| crystal | system | functional | closest carbon–arsenic distance, charge state +1 [Å] | off-center distance of the C dopant, charge state +1 [Å] | closest carbon–arsenic distance, charge state 0 [Å] | off-center distance of the C dopant, charge state 0 [Å] | closest carbon–arsenic distance, charge state -1 [Å] | off-center distance of the C dopant, charge state -1 [Å] |
|---|---|---|---|---|---|---|---|---|
| cubic aluminum arsenide | C on the Al site (C_Al) | HSE06 hybrid DFT | 2.12 | 0.02 | 2.14 | 0.01 | 2.18 | 0.03 |